Calculated properties

Within HSE06 on r2SCAN geometries, AlN (space group P63mc) doped with 1.3×10²¹ cm⁻³ Te (2.78% of the N sublattice) (neutral dopants in periodic images, cell of undoped host at r2SCAN, C$_s$, no SOC) (remark: not checked against measurements; the valence band edge is ill-defined) is found to have a calculated E − E$_{VBM}$ of the second-lowest minority-spin impurity band in the gap, band average of 0.81 eV, a calculated lowest energy of the second-lowest minority-spin intragap impurity band above the VB edge of 0.60 eV, a calculated top of the second-lowest minority-spin impurity band in the band gap, measured from the valence-band maximum of 1.13 eV, an occupation fraction of the 2nd-lowest minority-spin gap-state band of 100 %, an on-site Te weight of the second-lowest spin-minority impurity band within the band gap of 42 % and a weight of the second-lowest minority-spin in-gap impurity band on the atoms neighboring Te of 7.0 %. Within TASK on r2SCAN geometries, 4H-SiC (P63mc) doped with magnesium to 3.0×10²¹ cm⁻³ (6.25% of the silicon sites) (neutral dopants periodically arranged on quasi-cubic sites (4 C neighbors, symmetry 3m), undoped lattice constants from r2SCAN, SOC omitted) (remark: not checked against measurements; another form is close in energy, and other methods may prefer it; the valence band edge is ill-defined) is found to have a calculated E − E$_{VBM}$ of the second-lowest minority-spin impurity band in the gap, band average of 1.24 eV, a calculated lowest energy of the second-lowest minority-spin intragap impurity band above the VB edge of 0.67 eV, a calculated top of the second-lowest minority-spin impurity band in the band gap, measured from the valence-band maximum of 1.56 eV, an occupation fraction of the 2nd-lowest minority-spin gap-state band of 0.0 %, an on-site Mg weight of the second-lowest spin-minority impurity band within the band gap of 7 % and a weight of the second-lowest minority-spin in-gap impurity band on the atoms neighboring Mg of 70 %.